Computed values

Within PBEsol, SrBaSeTe (space group R3m) is found to have an elastic tensor component C13 of 27.90 GPa, an elastic tensor component C33 of 58.73 GPa, an elastic tensor component C44 of 31.03 GPa, a VRH Poisson's ratio of 0.256, an aggregate compressional wave velocity VP of 3.654 km s⁻¹ and an aggregate shear-wave velocity VS of 2.094 km s⁻¹.
Within PBEsol, the Ti-Cu-Sn compound Ti2CuSn (space group P4/mmm) is found to have an elastic tensor component C13 of 108.5 GPa, an elastic tensor component C33 of 199.8 GPa, an elastic tensor component C44 of 100.2 GPa, a VRH Poisson's ratio of 0.315, an aggregate compressional wave velocity VP of 5.309 km s⁻¹ and an aggregate shear-wave velocity VS of 2.760 km s⁻¹.
Ba2Sr2P2O (space group I4/mmm) was studied in PBEsol, where its elastic tensor component C13 equals 24.40 GPa, its elastic tensor component C33 equals 95.27 GPa, its elastic tensor component C44 equals 21.59 GPa, its VRH Poisson's ratio equals 0.250, its aggregate compressional wave velocity VP equals 4.501 km s⁻¹ and its aggregate shear-wave velocity VS equals 2.598 km s⁻¹.
Within r²SCAN, RbTlSn2Cl6 (rubidium thallium tin chloride) (space group R3) (remark: doubtful: it relaxed to a cell whose proportions differ from the given one's by over 8%) is found to have an elastic tensor component C13 of 4.99 GPa, an elastic tensor component C33 of 9.28 GPa, an elastic tensor component C44 of 2.53 GPa, a VRH Poisson's ratio of 0.400, an aggregate compressional wave velocity VP of 1.768 km s⁻¹ and an aggregate shear-wave velocity VS of 0.720 km s⁻¹.
Within PBEsol, NaCa2AsO (space group P4/mmm) is found to have an elastic tensor component C13 of 19.99 GPa, an elastic tensor component C33 of 132.9 GPa, an elastic tensor component C44 of 40.88 GPa, a VRH Poisson's ratio of 0.190, an aggregate compressional wave velocity VP of 6.152 km s⁻¹ and an aggregate shear-wave velocity VS of 3.808 km s⁻¹.
La2PdCu (space group P4/mmm) was studied in HSE06, where its elastic tensor component C13 equals 43.33 GPa, its elastic tensor component C33 equals 93.37 GPa, its elastic tensor component C44 equals 11.89 GPa, its VRH Poisson's ratio equals 0.369, its aggregate compressional wave velocity VP equals 3.340 km s⁻¹ and its aggregate shear-wave velocity VS equals 1.522 km s⁻¹.
ordered PbGe0.5Sn0.5 (space group P-4m2) was studied in PBEsol, where its elastic tensor component C13 equals 30.88 GPa, its elastic tensor component C33 equals 51.77 GPa, its elastic tensor component C44 equals 21.39 GPa, its VRH Poisson's ratio equals 0.315, its aggregate compressional wave velocity VP equals 2.862 km s⁻¹ and its aggregate shear-wave velocity VS equals 1.488 km s⁻¹.
the Mg-Ag-Cu compound MgAg2Cu (space group I4/mmm) was studied in PBEsol, where its elastic tensor component C13 equals 91.71 GPa, its elastic tensor component C33 equals 112.9 GPa, its elastic tensor component C44 equals 58.25 GPa, its VRH Poisson's ratio equals 0.353, its aggregate compressional wave velocity VP equals 4.238 km s⁻¹ and its aggregate shear-wave velocity VS equals 2.022 km s⁻¹.
Within PBEsol, LiZn2ScO4 (lithium zinc scandium oxide) (space group I-42m) is found to have an elastic tensor component C13 of 96.04 GPa, an elastic tensor component C33 of 139.1 GPa, an elastic tensor component C44 of 50.42 GPa and a VRH Poisson's ratio of 0.361.
Within PBEsol, Ba5Sb2OTe (space group P4/mmm) is found to have an elastic tensor component C13 of 18.49 GPa, an elastic tensor component C33 of 63.55 GPa, an elastic tensor component C44 of 14.34 GPa, a VRH Poisson's ratio of 0.266, an aggregate compressional wave velocity VP of 3.401 km s⁻¹ and an aggregate shear-wave velocity VS of 1.920 km s⁻¹.
Within PBEsol, TiAlC2 (space group P4/mmm) is found to have an elastic tensor component C13 of 128.2 GPa, an elastic tensor component C33 of 392.1 GPa, an elastic tensor component C44 of 79.98 GPa, a VRH Poisson's ratio of 0.290, an aggregate compressional wave velocity VP of 9.460 km s⁻¹ and an aggregate shear-wave velocity VS of 5.146 km s⁻¹.
MgCd6Se6Te (space group R3m) was studied in PBEsol, where its elastic tensor component C13 equals 34.92 GPa, its elastic tensor component C33 equals 78.70 GPa, its elastic tensor component C44 equals 12.60 GPa, its VRH Poisson's ratio equals 0.363, its aggregate compressional wave velocity VP equals 3.590 km s⁻¹ and its aggregate shear-wave velocity VS equals 1.664 km s⁻¹.
BaPbSe2 (space group P63/mmc) was studied in HSE12+SOC, where its elastic tensor component C13 equals 31.04 GPa, its elastic tensor component C33 equals 81.03 GPa, its elastic tensor component C44 equals 29.89 GPa, its VRH Poisson's ratio equals 0.276, its aggregate compressional wave velocity VP equals 3.413 km s⁻¹ and its aggregate shear-wave velocity VS equals 1.899 km s⁻¹.
Within PBEsol, Fe5W3 (space group R32) is found to have an elastic tensor component C13 of 183.9 GPa, an elastic tensor component C33 of 365.7 GPa, an elastic tensor component C44 of 128.4 GPa, a max. atomic spin moment ms of 1.397 Bohr magnetons, a VRH Poisson's ratio of 0.300 and an aggregate compressional wave velocity VP of 5.310 km s⁻¹.
KNaZnTe2 (potassium sodium zinc telluride) (space group I-4m2) was studied in vdW-DF3-opt1, where its elastic tensor component C13 equals 11.59 GPa, its elastic tensor component C33 equals 40.19 GPa, its elastic tensor component C44 equals 3.87 GPa, its VRH Poisson's ratio equals 0.336, its aggregate compressional wave velocity VP equals 2.816 km s⁻¹ and its aggregate shear-wave velocity VS equals 1.399 km s⁻¹.
Within rVV10, WV3S8 (tungsten vanadium sulfide) (space group P-6m2) is found to have an elastic tensor component C13 of 12.05 GPa, an elastic tensor component C33 of 55.01 GPa, an elastic tensor component C44 of 9.76 GPa, a max. atomic spin moment ms of 0.802 Bohr magnetons and a VRH Poisson's ratio of 0.267.
Within PBEsol, RbSr2O6At (space group R-3) is found to have an elastic tensor component C13 of 19.83 GPa, an elastic tensor component C33 of 84.22 GPa, an elastic tensor component C44 of 23.82 GPa, a VRH Poisson's ratio of 0.280, an aggregate compressional wave velocity VP of 3.986 km s⁻¹ and an aggregate shear-wave velocity VS of 2.203 km s⁻¹.
ZnScS2 (space group R-3m) was studied in PBEsol, where its elastic tensor component C13 equals 43.40 GPa, its elastic tensor component C33 equals 169.4 GPa, its elastic tensor component C44 equals 39.53 GPa, its direction-averaged Drude plasma frequency equals 3.165 eV, its in-plane Drude plasma frequency equals 2.984 eV and its ωp ∥ c equals 3.498 eV.
Within PBEsol, Sr2SbCl (space group R-3m) is found to have an elastic tensor component C13 of 17.92 GPa, an elastic tensor component C33 of 25.61 GPa, an elastic tensor component C44 of 17.54 GPa, a VRH Poisson's ratio of 0.270, an aggregate compressional wave velocity VP of 3.222 km s⁻¹ and an aggregate shear-wave velocity VS of 1.809 km s⁻¹.
RbCsCd2As2 (rubidium cesium cadmium arsenide) (space group P-3m1) was studied in HSE06, where its elastic tensor component C13 equals 7.49 GPa, its elastic tensor component C33 equals 33.29 GPa, its elastic tensor component C44 equals 11.46 GPa, its VRH Poisson's ratio equals 0.232, its aggregate compressional wave velocity VP equals 3.233 km s⁻¹ and its aggregate shear-wave velocity VS equals 1.910 km s⁻¹.
Within SOGGA11, ordered MgSe0.5Te0.5 (space group R-3m) is found to have an elastic tensor component C13 of 39.22 GPa, an elastic tensor component C33 of 102.6 GPa, an elastic tensor component C44 of 41.79 GPa, a VRH Poisson's ratio of 0.244, an aggregate compressional wave velocity VP of 4.898 km s⁻¹ and an aggregate shear-wave velocity VS of 2.849 km s⁻¹.
the Sc-Rh-Ag compound ScRh2Ag (space group P4/mmm) was studied in BEEF-vdW, where its elastic tensor component C13 equals 122.6 GPa, its elastic tensor component C33 equals 178.2 GPa, its elastic tensor component C44 equals 80.31 GPa, its VRH Poisson's ratio equals 0.324, its aggregate compressional wave velocity VP equals 4.810 km s⁻¹ and its aggregate shear-wave velocity VS equals 2.452 km s⁻¹.
Y2GaC (yttrium gallium carbide) (space group R-3m) was studied in PBEsol, where its elastic tensor component C13 equals 49.52 GPa, its elastic tensor component C33 equals 78.60 GPa, its elastic tensor component C44 equals 42.68 GPa, its VRH Poisson's ratio equals 0.283, its aggregate compressional wave velocity VP equals 4.733 km s⁻¹ and its aggregate shear-wave velocity VS equals 2.602 km s⁻¹.
Cu3VS3Se (space group R3m) was studied in PBEsol, where its elastic tensor component C13 equals 33.73 GPa, its elastic tensor component C33 equals 76.73 GPa, its elastic tensor component C44 equals 34.22 GPa, its VRH Poisson's ratio equals 0.258, its aggregate compressional wave velocity VP equals 4.332 km s⁻¹ and its aggregate shear-wave velocity VS equals 2.475 km s⁻¹.
Within AM05, the Pd-In compound PdIn2 (space group P4/mmm) is found to have an elastic tensor component C13 of 74.27 GPa, an elastic tensor component C33 of 156.6 GPa, an elastic tensor component C44 of 16.02 GPa, a VRH Poisson's ratio of 0.370, an aggregate compressional wave velocity VP of 3.492 km s⁻¹ and an aggregate shear-wave velocity VS of 1.587 km s⁻¹.
Within PBEsol, the La-Rh compound La2Rh (space group R-3m) (remark: doubtful: it relaxed to a cell whose proportions differ from the given one's by over 8%) is found to have an elastic tensor component C13 of 23.45 GPa, an elastic tensor component C33 of 21.08 GPa, an elastic tensor component C44 of 22.42 GPa, a direction-averaged Drude plasma frequency of 4.291 eV, an in-plane Drude plasma frequency of 4.556 eV and an ωp ∥ c of 3.706 eV.
Rb2ZnGeS4 (space group I-42m) was studied in PBEsol, where its elastic tensor component C13 equals 8.70 GPa, its elastic tensor component C33 equals 104.3 GPa, its elastic tensor component C44 equals 11.81 GPa, its VRH Poisson's ratio equals 0.263, its aggregate compressional wave velocity VP equals 3.633 km s⁻¹ and its aggregate shear-wave velocity VS equals 2.060 km s⁻¹.
aluminum niobate (space group I-4m2) was studied in PBEsol, where its elastic tensor component C13 equals 129.7 GPa, its elastic tensor component C33 equals 221.0 GPa, its elastic tensor component C44 equals 51.39 GPa, its VRH Poisson's ratio equals 0.340, its aggregate compressional wave velocity VP equals 7.836 km s⁻¹ and its aggregate shear-wave velocity VS equals 3.862 km s⁻¹.
Within PBEsol, the V-Ag-Pd compound V2AgPd5 (space group I4/mmm) (remark: not the ground state) is found to have an elastic tensor component C13 of 157.1 GPa, an elastic tensor component C33 of 276.9 GPa, an elastic tensor component C44 of 112.4 GPa, a max. atomic spin moment ms of 1.689 Bohr magnetons, a VRH Poisson's ratio of 0.304 and an aggregate compressional wave velocity VP of 5.399 km s⁻¹.
Within PBEsol, TiTaWAg (space group P4mm) is found to have an elastic tensor component C13 of 138.6 GPa, an elastic tensor component C33 of 206.4 GPa, an elastic tensor component C44 of 50.18 GPa, a direction-averaged Drude plasma frequency of 4.603 eV, an in-plane Drude plasma frequency of 4.339 eV and an ωp ∥ c of 5.091 eV.
the Ir-Cu-Zn compound Ir2CuZn (space group P4mm) was studied in vdW-DF2, where its elastic tensor component C13 equals 114.7 GPa, its elastic tensor component C33 equals 145.6 GPa, its elastic tensor component C44 equals 61.43 GPa, its VRH Poisson's ratio equals 0.315, its aggregate compressional wave velocity VP equals 3.957 km s⁻¹ and its aggregate shear-wave velocity VS equals 2.058 km s⁻¹.
Within LDA, InAl2SbAs2 (space group P3m1) is found to have an elastic tensor component C13 of 35.41 GPa, an elastic tensor component C33 of 122.0 GPa, an elastic tensor component C44 of 28.80 GPa, a VRH Poisson's ratio of 0.280, an empirically estimated Vickers hardness of 4.930 GPa and an aggregate compressional wave velocity VP of 4.768 km s⁻¹.